Computed values

Ni₃₁Si₁₂ (P321, trigonal) by LAK → enthalpy of formation -0.3 eV/atom; vs lab value: formation enthalpy = -1850 kJ/mol
β-manganese sulfide (F4̄3m, cubic) by DFT (PBEsol) → enthalpy of formation -0.5 eV/atom; vs lab value: formation enthalpy = -47.6 kcal/mol (β, sphalerite, 298 K)